DFT results

formula	symmetry	case	functional	remark	result
4H-SiC	P63mc	F in an interstitial position complexed with an O substitutional on C (F_i–O_C), in its lowest form at each charge	HSE06	not checked against measurements	lowest principal value of the force dipole tensor at defect charge q = 0 (positive when it dilates the crystal) 7.4 eV; intermediate principal elastic dipole component, charge 0 (sign convention: positive = expansive) 15.5 eV; maximum eigenvalue of the elastic dipole tensor P_ij for q = 0 (positive = expansive) 23.6 eV
diamond cubic Si	-	H in an interstitial position complexed with a substitutional Sb dopant (H_i–Sb_Si), in its lowest form at each charge	r2SCAN	the pair may not be bound	min eig(P_ij), elastic dipole tensor, q = +2, E_F − E_VBM = 0 (positive for expansion) 11.4 eV; middle eigenvalue of the elastic dipole tensor, charge state +2, E_F at the valence band maximum (positive for lattice expansion) 11.6 eV; P_1 in the +2 charge state for E_F = E_v (elastic dipole principal values ordered P_1 ≥ P_2 ≥ P_3, positive for dilatation of the crystal) 15.8 eV
monoclinic HfO2	P21/c	Pb substitutional on Hf (PbHf), in its lowest form at each charge	HSE06	not checked against measurements	min eig(P_ij), elastic dipole tensor, q = -2, E_F − E_VBM = 0 (positive for expansion) 16.3 eV; middle eigenvalue of the elastic dipole tensor, charge state -2, E_F at the valence band maximum (positive for lattice expansion) 21.5 eV; P_1 in the -2 charge state for E_F = E_v (elastic dipole principal values ordered P_1 ≥ P_2 ≥ P_3, positive for dilatation of the crystal) 29.7 eV
wurtzite AlN	-	N vacancy complexed with an O substitutional on N (VN–ON), in its lowest form at each charge	HSE06	not checked against measurements	lowest principal value of the force dipole tensor at defect charge q = 0 (positive when it dilates the crystal) -6.5 eV; intermediate principal elastic dipole component, charge 0 (sign convention: positive = expansive) -3.8 eV; maximum eigenvalue of the elastic dipole tensor P_ij for q = 0 (positive = expansive) 9.2 eV